transition-state theory on r2SCAN+rVV10 predicts that the reaction RuCpEt(CO)2 → Ru(C5H5)Et(CO)* + CO (RuCpEt(CO)2 = dicarbonyl(cyclopentadienyl)(ethyl)ruthenium) at a full inhibitor layer of acetic acid (bound by AcOH + NH2* → C2H3O2* + NH3; 4.3 per nm²), less one molecule per cell, on non-crystalline Si3N4 with 4.3 surface NH2 and 4.3 surface NH per square nanometer (lateral cell area 1.16 nm², under 10 Pa of gas) (remark: not checked against measurements; an unconfirmed saddle; its edge-sharing tetrahedra may be unusually reactive; one patch of a glass that a learned potential made; the slab has a lower form; with estimated vibrations) has a log10 of the pre-exponential factor for the reaction from the adsorbed state in s⁻¹ at 250 °C of 13.5 and a log10 k_fwd (k_fwd in s⁻¹, adsorbed reactant) at 250 °C of -9.4.
transition-state theory on r2SCAN+rVV10 gives the reaction [C4H7O2]* + HfCp(NMe2)3 → NMe2* + [C4H7O2]Hf(C5H5)(NMe2)2 (HfCp(NMe2)3 = (cyclopentadienyl)tris(dimethylamido)hafnium) at a full inhibitor layer of butanoic acid (bound by nPrCOOH + OH* → C4H7O2* + H2O; 3.4 per nm²) on amorphous SiO2 with 4.1×10¹⁴ OH/cm² (lateral cell area 1.45 nm², under 10 Pa of gas) (remark: not checked against measurements; from a constrained structure, not a true saddle; one patch of a glass that a learned potential made; the slab has a lower form; with estimated vibrations) a log10 of the pre-exponential factor for the reaction from the adsorbed state in s⁻¹ at 250 °C of 10.2 and a log10 k_fwd (k_fwd in s⁻¹, adsorbed reactant) at 250 °C of -10.9.
transition-state theory on r2SCAN+rVV10 gives the reaction Ru(chd)(CO)3 → Ru(chd)(CO)2* + CO* (Ru(chd)(CO)3 = tricarbonyl(1,3-cyclohexadiene)ruthenium) at a full inhibitor layer of acetic acid (bound by AcOH → C2H3O2* + ½ H2; 7.6 per nm²) on clean Ru(0001) (lateral cell area 1.57 nm², under 10 Pa of gas) (remark: not checked against measurements; a surface atom is drawn up, over an unknown barrier; from a constrained structure, not a true saddle; the inhibitors move aside, over an unknown barrier; the top may be a constrained point on the way into the layer; with estimated vibrations) a log10 of the pre-exponential factor for the reaction from the adsorbed state in s⁻¹ at 250 °C of 10.2 and a log10 k_fwd (k_fwd in s⁻¹, adsorbed reactant) at 250 °C of -30.3.
transition-state theory on r2SCAN+rVV10 gives the reaction Hf(OtBu)4 → Hf(OtBu)3* + OtBu* (Hf(OtBu)4 = tetrakis(tert-butoxo)hafnium) at a full inhibitor layer of butanethiol (bound by BuSH → C4H9* + S* + ½ H2; 2.7 per nm²), less one molecule per cell, on bare W(110) (1.48 nm² cell, gas at 10 Pa) (remark: not checked against measurements; from a constrained structure, not a true saddle; the inhibitors move aside, over an unknown barrier; with estimated vibrations) a log10 of the pre-exponential factor for the reaction from the adsorbed state in s⁻¹ at 250 °C of 9.8 and a log10 k_fwd (k_fwd in s⁻¹, adsorbed reactant) at 250 °C of 0.2.